Simulation summary

r²SCAN run on SrPb2IrO6 [P21/c] finished: plasma frequency = 0.23 eV, v_F,rms = 1.21 ×10⁵ m/s, smallest principal plasma frequency = 0.15 eV, Drude plasma energy (maximum over directions) = 0.30 eV, figure of merit ρλ along the optimal transport axis = 728 ×10⁻¹⁶ Ω m²
r²SCAN run on AuSn [Fm-3m] finished: plasma frequency = 10.09 eV, v_F,rms = 14.4 ×10⁵ m/s, product of resistivity and mean free path = 7.17 ×10⁻¹⁶ Ω m²
r²SCAN run on ordered BaGe0.5Si0.5 [Amm2] finished: plasma frequency = 1.67 eV, v_F,rms = 3.74 ×10⁵ m/s, product of resistivity and mean free path = 76.4 ×10⁻¹⁶ Ω m², smallest principal plasma frequency = 0.97 eV, Drude plasma energy (maximum over directions) = 2.34 eV, figure of merit ρλ along the optimal transport axis = 44.0 ×10⁻¹⁶ Ω m²
r²SCAN run on ordered CaAu2Ga0.5Al1.5 [P-4m2] finished: plasma frequency = 5.29 eV, v_F,rms = 7.57 ×10⁵ m/s, product of resistivity and mean free path = 13.7 ×10⁻¹⁶ Ω m², smallest principal plasma frequency = 2.97 eV, Drude plasma energy (maximum over directions) = 6.13 eV, figure of merit ρλ along the optimal transport axis = 10.3 ×10⁻¹⁶ Ω m²
r²SCAN run on RuNb3S6 [P6_322] finished: plasma frequency = 1.16 eV, v_F,rms = 1.95 ×10⁵ m/s, product of resistivity and mean free path = 84.4 ×10⁻¹⁶ Ω m², smallest principal plasma frequency = 0.60 eV, Drude plasma energy (maximum over directions) = 1.82 eV, figure of merit ρλ along the optimal transport axis = 39.8 ×10⁻¹⁶ Ω m²
r²SCAN run on Sr3Ag2Ga7 [R-3m] finished: plasma frequency = 5.15 eV, v_F,rms = 7.56 ×10⁵ m/s, product of resistivity and mean free path = 15.0 ×10⁻¹⁶ Ω m², smallest principal plasma frequency = 4.27 eV, Drude plasma energy (maximum over directions) = 5.54 eV, figure of merit ρλ along the optimal transport axis = 13.4 ×10⁻¹⁶ Ω m²
r²SCAN run on Y2MnB6 [Pbam] finished: plasma frequency = 1.55 eV, v_F,rms = 2.24 ×10⁵ m/s, product of resistivity and mean free path = 50.5 ×10⁻¹⁶ Ω m², smallest principal plasma frequency = 1.19 eV, Drude plasma energy (maximum over directions) = 1.88 eV, figure of merit ρλ along the optimal transport axis = 35.1 ×10⁻¹⁶ Ω m²
r²SCAN run on La2VPt3Si4 [P-4m2] finished: plasma frequency = 1.85 eV, v_F,rms = 3.61 ×10⁵ m/s, product of resistivity and mean free path = 58.1 ×10⁻¹⁶ Ω m², smallest principal plasma frequency = 0.78 eV, Drude plasma energy (maximum over directions) = 2.19 eV, figure of merit ρλ along the optimal transport axis = 41.8 ×10⁻¹⁶ Ω m²
r²SCAN run on Sr5In2 [Ibam] finished: plasma frequency = 0.66 eV, v_F,rms = 1.95 ×10⁵ m/s, product of resistivity and mean free path = 257 ×10⁻¹⁶ Ω m², smallest principal plasma frequency = 0.42 eV, Drude plasma energy (maximum over directions) = 0.82 eV, figure of merit ρλ along the optimal transport axis = 172 ×10⁻¹⁶ Ω m²
r²SCAN run on Ag3Ga [Imm2] finished: plasma frequency = 7.43 eV, v_F,rms = 11.7 ×10⁵ m/s, product of resistivity and mean free path = 10.9 ×10⁻¹⁶ Ω m², smallest principal plasma frequency = 7.20 eV, Drude plasma energy (maximum over directions) = 7.83 eV, figure of merit ρλ along the optimal transport axis = 9.41 ×10⁻¹⁶ Ω m²
r²SCAN run on VMn4Co10Ge5 [R-3m] finished: plasma frequency = 3.00 eV, v_F,rms = 3.97 ×10⁵ m/s, product of resistivity and mean free path = 23.0 ×10⁻¹⁶ Ω m², smallest principal plasma frequency = 1.79 eV, Drude plasma energy (maximum over directions) = 3.44 eV, figure of merit ρλ along the optimal transport axis = 17.7 ×10⁻¹⁶ Ω m²
r²SCAN run on MgIn [C2/m] finished: plasma frequency = 8.57 eV, v_F,rms = 13.1 ×10⁵ m/s, product of resistivity and mean free path = 9.13 ×10⁻¹⁶ Ω m², smallest principal plasma frequency = 7.36 eV, Drude plasma energy (maximum over directions) = 9.29 eV, figure of merit ρλ along the optimal transport axis = 8.02 ×10⁻¹⁶ Ω m²